Computed values

formula	space group	case	method	remark	surface energy [J/m2]
Nb3Co3CuInSn2	Imm2	(130) surface, no spin	r2SCAN meta-GGA	may be polar	2.24